Calculated properties

Calculations on wurtzite ZnO containing 8.33 at.% cadmium relative to total cations ((0001) monodomain film, in-plane biaxial strain -1%, a single quasi-random Zn44Cd4O48 configuration) with LDA (remark: not checked against measurements) yield a C11 of 212 GPa, a C12 of 139 GPa, a C13 of 128 GPa, a C33 of 246 GPa and a C44 of 33 GPa.
With HSE06, we obtain for polar orthorhombic (Pca21) Hf0.5Zr0.5O2 with Sr on 6.25% of the cation sites and Ta on 12.5% of the cation sites (mechanically free, single Hf13Zr13Ta4Sr2O64 SQS, monodomain, long axis as 1, polarization as 3, sign of P taken from the fluorite reference) (remark: not checked against measurements) a C11 of 273 GPa, a C22 of 377 GPa, a C33 of 383 GPa, a C23 of 126 GPa, a C13 of 79 GPa and a C12 of 107 GPa.
With r²SCAN, we obtain for Al,Y-codoped polar orthorhombic (Pca2_1) HfO2 with Al on 3.12% and Y on 3.12% of the cation sites and compensating vacancies on 1.56% of the O sites (mechanically free, single Hf30AlYO63 SQS, monodomain, long axis as 1, polarization as 3, sign of P taken from the fluorite reference) (remark: not checked against measurements) a C11 of 334 GPa, a C22 of 397 GPa, a C33 of 397 GPa, a C23 of 129 GPa, a C13 of 96 GPa and a C12 of 131 GPa.
Calculations on wz-GaN:Ca,Ge with 4.17% Ca and 4.17% Ge as percentages of all cation sites (zero pressure, one Ga44Ca2Ge2N48 SQS, single-domain state) with GGA-PBEsol (remark: not checked against measurements) yield a C11 of 322 GPa, a C12 of 124 GPa, a C13 of 96 GPa, a C33 of 351 GPa and a C44 of 85 GPa.